* Ir6Al2B (space group Fm-3m), (111) surface, 4.5 Å film: PBEsol vacuum work function 5.50 eV
* SrIr2As2 (space group I4/mmm), (100) surface, 8.1 Å film: vdW-DF-cx vacuum work function 3.93 eV
* BaY2Ag3, film, in (110) orientation,, thickness t ≈ 8 Å (ordered-cell indices), Sr substitution at the outermost Ba sites: r²SCAN vacuum work function 2.98 eV
* BaPt3 (space group R-3m), (10-10) surface, 6.6 Å thick layer: HSE12s vacuum work function 3.59 eV
* RuCu (space group P-6m2), (11-20) surface, 5.2 Å thick layer: r²SCAN vacuum work function 4.36 eV
* Co4PdNi3 (space group C2/m), (010) surface, 6.3 Å thick layer: r²SCAN vacuum work function 4.41 eV
* La3AuGa2 (space group P4/mmm), (110) surface, 5.3 Å thick layer: WC vacuum work function 2.15 eV
* Pd7Ni5, film, in (100) orientation,, approximately 11 Å thick, with Au on the outermost Ni sites: LDA vacuum work function 5.39 eV
* Au3Ag7 (space group C2/m), (100) surface, 14.4 Å thick layer: LDA vacuum work function 4.60 eV
* Au2Ag7Ga2 (space group C2/m), (010) surface, 8.0 Å film: HSE06 vacuum work function 4.26 eV
* YNi2Ge (space group P63/mmc), (10-10) surface, 10.5 Å thick layer: LDA vacuum work function 3.61 eV
* SrHfPt (space group P4/nmm), (100) surface, 11.7 Å thick layer: r2SCAN+SOC vacuum work function 3.12 eV
* WP2 (space group Cmc21), (100) surface, 4.7 Å film: HSE06 vacuum work function 4.57 eV
* W2RuIr4Cu (space group P3m1), (11-20) surface, 6.8 Å film: r2SCAN+SOC vacuum work function 4.59 eV
* PtAuAg2 (space group C2/m), (010) surface, 8.5 Å thick layer: PBEsol vacuum work function 4.78 eV
* YScRhPt (space group P4mm), (110) surface, 11.7 Å thick layer: HSE06 vacuum work function 3.65 eV
* Ti3FeRh2 (space group P4/mmm), (110) surface, 4.1 Å film: r2SCAN+rVV10 vacuum work function 4.33 eV
* In8Al (space group I4/mmm), (100) surface, 5.1 Å thick layer: LDA vacuum work function 4.16 eV
* Au7Ag2In2 (space group C2/m), (110) surface, 12.4 Å thick layer: BLYP (remark: doubtful: the cells may differ in a second way, such as a distortion that only some of them made, so their differences needn't come from the stated change) vacuum work function 4.05 eV
* SrRhGa3 (space group I4mm), (100) surface, 13.0 Å film: rev-vdW-DF2 vacuum work function 3.67 eV
* Hf2Ni2Ga, (101) film, about 12 Å thick (on the ordered crystal's own axes), with Fe for the outermost Ni: PBEsol vacuum work function 3.63 eV
* Ti3Nb3GeSi2, film, in (10-10) orientation,, thickness t ≈ 12 Å (ordered-cell indices), Pb substitution at the outermost Si sites: v2-sregTM vacuum work function 4.28 eV
* Sc3Pt2, (10-10) film, about 12 Å thick: HSE06 vacuum work function 3.85 eV
* TiCrMnAl (space group F-43m), (110) surface, 6.3 Å thick layer: r²SCAN (remark: doubtful) vacuum work function 4.44 eV
* ScPd7Ge2, film, in (100) orientation,, thickness t ≈ 8 Å (ordered-cell indices), Cu substitution at the outermost Pd sites: r²SCAN (remark: doubtful: the cells may differ in a second way, such as a distortion that only some of them made, so their differences needn't come from the stated change) vacuum work function 4.45 eV
* Cs2Ni3S4 (space group Fmmm), (110) surface, 7.6 Å film: r2SCAN+rVV10 vacuum work function 3.57 eV
* Au3GaSn (space group P21/m), (010) surface, 8.4 Å thick layer: WC vacuum work function 4.55 eV
* Mg5YAg6 (space group P2/m), (001) surface, 14.2 Å film: OFR2 vacuum work function 4.05 eV
* Nb4CuGaC2 (space group P-6m2), (11-20) surface, 7.8 Å thick layer: HSE12s vacuum work function 3.60 eV
* Mg2Ag2In, (100) film, about 8 Å thick (on the ordered crystal's own axes), with Hg for the outermost Ag: PBEsol+D3(BJ) vacuum work function 4.01 eV
* ordered Hf0.5Ti0.5PtSe4, Ga on the Pt site (site 1 of 2) in a sheet, substitution level 1/4: rMS-RPBEl vacuum work function 5.43 eV
* Ba3Au, film, in (11-20) orientation,, thickness t ≈ 14 Å: HSE06 vacuum work function 2.39 eV